Calculated properties

Co3Ni in I4/mmm, No. 139 | PBEsol | longitudinal acoustic velocity (polycrystalline average) 6.534 km/s | aggregate shear-wave velocity VS 3.590 km/s | ΘD (elastic) 545.8 K
Hf4Ir3Cu in I4/mmm, No. 139, Ni incorporated on the Ir sublattice (8-fold site), 1 in 12 | r2SCAN | density of states within about 0.4 eV of the Fermi energy 0.585 states/eV per atom
SrAuSi in P63/mmc, No. 194, neutral Si vacancy defect, 24-atom cell | r2SCAN | density of states within about 0.4 eV of the Fermi energy 0.504 states/eV per atom
Cs2Br2ClF3 in P3m1, No. 156 | PBEsol (remark: doubtful) | hole effective mass (harmonic mean over directions) 6.182 m₀